Computed values

Compound	Method	Remark	Result
cubic LaMg (111) with a hexagonal Re (0001) overlayer	r2SCAN+rVV10	-	interface separation energy 2.93 J/m²; minimum atom–atom distance between film and substrate 2.70 Å; work function of Re minus that of LaMg 1.55 eV
C2/m TaSb2(001) on Fd-3m Y2Ti2O7(110)	r2SCAN+rVV10	this method failed a lab check: work of separation	interface separation energy 1.34 J/m²
tetragonal InGaSb$_{2}$ (100) [zincblende (110)] with a hexagonal Ru (10$\bar{1}$0) overlayer	r2SCAN+rVV10	this method failed a lab check: work of separation	interface separation energy 2.74 J/m²
orthorhombic MgTe$_{2}$O$_{5}$ (110) with a hexagonal WSe$_{2}$ (0001) overlayer	r2SCAN+rVV10	-	interface separation energy 0.25 J/m²; minimum atom–atom distance between film and substrate 3.19 Å; interface dipole -0.10 eV
zinc-blende ZnTe (110) with a monoclinic MoO$_{2}$ (10$\bar{1}$) overlayer	r2SCAN+rVV10	this method failed a lab check: work of separation	interface separation energy 0.50 J/m²
cubic AlP (110) with a tetragonal InGaP$_{2}$ (112) [zincblende (110)] overlayer	r2SCAN+rVV10	-	interface separation work (W$_{sep}$) 2.10 J/m²; d$_{min}$ across the interface 2.35 Å; interface dipole -0.06 eV
cubic Si (110) with a L21 Co$_{2}$FeAl (110) overlayer	r2SCAN+rVV10	this method failed a lab check: work of separation	interface separation energy 3.74 J/m²
chalcopyrite MgGeP$_{2}$ (001) with an orthorhombic Sr$_{3}$As$_{4}$ (110) overlayer	r2SCAN+rVV10	-	interface separation energy 1.19 J/m²; minimum atom–atom distance between film and substrate 2.29 Å; interface dipole -1.80 eV